[HSE06] rhombohedral La2CoMnO6(11-20), thickness t = 8.2 Å: valence band maximum below the vacuum level = 5.85 eV
[r2SCAN+SOC] Zr3AuC in Cmcm, neutral Au-on-Zr antisite (14-fold site), 30-atom cell: density of states within about 0.4 eV of the Fermi energy = 0.638 states/eV per atom
[MACE-MPA-0 (machine-learned potential)] Pd2Ni3 in R-3m: B_0 = 183 GPa
[r²SCAN] Si5C2Sn3 in #8: unit-cell parameter a = 13.66 Å, length of lattice vector b = 3.290 Å, lattice constant c = 10.04 Å
[r²SCAN] Rh5Ge2Si(100) in #55, thickness t = 10.7 Å: E_surf = 1.68 J m⁻²
[PBEsol] VCrMnGe in #216 (remark: doubtful): E_f = -0.22 eV/atom
[HSE12s] ZnSi3O7 in #9, B substitutional on Si (site 2 of 3), 1/12 substitution: computed max. energy gap near E_F = 6.263 eV, computed energy gap between occupied and unoccupied states = 0.088 eV, net spin magnetization integrated over the cell = 1 μ_B, largest local spin magnetic moment μ_spin = 0.493 μ_B
[PET-OMat-S (machine-learned potential)] L12 FePt3 in #221, Li substitutional on Pt, 1/24 substitution (remark: not the ground state): ΔE_sub = -0.56 eV
[PBEsol] MgIr8 in #139: mean atomic volume = 14.2 A^3/atom
[r²SCAN] Ta2CN in #164: unit-cell parameter a = 3.012 Å, lattice constant c = 11.47 Å
[r2SCAN+rVV10] InSiTe3 in #162, Rh substitutional on Te, 1/18 substitution (remark: doubtful: it includes the strain energy of another functional's geometry): ΔE_sub = 1.91 eV
[PET-OMAD-S (machine-learned potential)] Ag6Au2Al in #71: E_f = -0.08 eV/atom
[LDA] Hg5S2Se2Te(100) in #119, thickness t = 8.7 Å: EA = 4.83 eV
[r²SCAN] KHO in #14, neutral missing O atom, 24-atom simulation cell: computed max. energy gap near E_F = 4.587 eV, computed energy gap between occupied and unoccupied states = 4.587 eV
[PBEsol] TiGe2O6 in #21 (remark: doubtful: the cell and its end members may not have kept one structure): mixing enthalpy with respect to P6222 TiO2 and P6222 GeO2 = -19.17 meV/atom
[BLYP] Sc7NiI12 in #148, neutral I interstitial, 40-atom simulation cell: net spin magnetization integrated over the cell = 1 μ_B, largest local spin magnetic moment μ_spin = 0.434 μ_B
[DD-RSH-CAM] chalcopyrite AgAlSe2 in #122, Rh substitutional on Al, 1/8 substitution: computed energy gap between occupied and unoccupied states = 0.000 eV, net spin magnetization integrated over the cell = 2 μ_B, largest local spin magnetic moment μ_spin = 1.644 μ_B
[HSE06] SrScAs in #139 (remark: doubtful: it includes the strain energy of another functional's geometry): E_f = -1.01 eV/atom
[r²SCAN] Na2TiO3, (001) film, about 8 Å thick, with K for the outermost Na: valence band maximum below the vacuum level = 4.25 eV
[r²SCAN] TiPt2CuAl2 in P2/m, (110) surface, 7.5 Å film: workfunction = 4.24 eV
[HSE06] NaLaHf2O6 in #44: computed max. energy gap near E_F = 5.628 eV, computed energy gap between occupied and unoccupied states = 5.628 eV
[PBEsol] ZrTa2Ir9 in #123, neutral antisite Ir on the Ta sublattice, 24-atom simulation cell: density of states within about 0.4 eV of the Fermi energy = 0.636 states/eV per atom
[r²SCAN] Sn5Ge2Si5 in #1, Pb substitutional on Sn (site 1 of 5), 1/10 substitution: unit-cell parameter a = 4.221 Å, length of lattice vector b = 7.330 Å, lattice constant c = 11.11 Å, avg. dopant–NN distance (4 neighbors) = 2.720 Å, relative change in mean atomic volume = 0.611 %
[HSE12s] CrZn4(110) in #87, thickness t = 4.2 Å (remark: doubtful: it includes the strain energy of another functional's geometry): E_surf = 1.00 J m⁻²